HSE06+D3(BJ)//r2SCAN+rVV10 gives Mg_6/α-cristobalite SiO2(101), F coverage 4.9 per nm² (putative global minimum, unreacted with the surface) (remark: the same calculation in r2SCAN+rVV10 missed its lab check) a cluster binding energy per atom vs. separated adatoms on the surface (positive = bound) of 0.25 eV, a mean adsorption energy per atom relative to free atoms (positive = exothermic) of 0.52 eV and a reaction energy for dissociation into adsorbed fragments of 4 and 2 atoms of 0.54 eV.